First-principles data

Pt_5/O-TiN(111) (full O layer on the next N sites), lowest form found, unreacted with the surface by r2SCAN+rVV10 (remark: this method missed its lab check; a larger cell may hold a lower, longer shape; rests on an intact structure that is metastable against reacting with the surface; an idealized termination) => reaction energy for cluster(N) → cluster(N−1) + isolated adatom, all adsorbed 2.14 eV